Calculated properties

Formula, Case, Functional, Remark, Result
α-quartz SiO2(10-10) with 7.6 vicinal silanols per nm², "etch step (*O)3SiF + HF(g) → (*O)2SiF2 + *OH (HF breaking the Si-O back bond, with a neighbouring group of the surface as the proton's relay), 1.31 nm² cell", HSE06-D3(BJ)//r2SCAN+rVV10 with a CCSD(T) cluster correction, r2SCAN+rVV10 missed its lab check on barriers, activation barrier (from the adsorbed state) 1.97 eV; transition-state energy (relative to the separated reactants) 1.34 eV; reverse barrier 1.65 eV
"surface reaction cyclo[CH2CH2CH2CH2CH2CH2]* -> cyclo[CH2CH2CH2CH2CH2CH]* + H* on the (110) face of tetragonal MoSi2, Mo/Si-terminated", -, harmonic transition-state theory on RPBE//rev-vdW-DF2, -, "log10 of the backward rate constant in s⁻¹ (300 °C, per site at unit coverages) 9.5; log10 of the reaction probability per collision from the gas (300 °C) -14.4"
N2H4* dissociation to 2 NH2* on Ir(211) with 1.6 ethylcyclopentadienyl (EtCp) per nm², lateral cell area: 1.82 nm², harmonic transition-state theory on optB88-vdW//rev-vdW-DF2, the same calculation in rev-vdW-DF2 missed its lab check on clean surfaces' barriers; any barrier to entering the layer is left out, "log10 of the reaction probability per collision from the gas (300 °C, if the layer doesn't block it) 0.0"
gas-phase MoH3Cl···AlH3 adduct formed prior to ligand exchange to MoH4 and AlH2Cl, S = 1, ωB97X-D3(BJ), -, entropy at 298 K and 1 bar relative to the separated reactants -129.4 J/(mol K); Mo-Al distance (additional bond between the two reactants) 2.65 Å; Mo-Al Mayer bond order (additional bond between the two reactants) 0.55; H-Al distance (additional bond between the two reactants) 1.79 Å; H-Al Mayer bond order (additional bond between the two reactants) 0.37; total Hirshfeld charge on the first reactant's atoms 0.04 e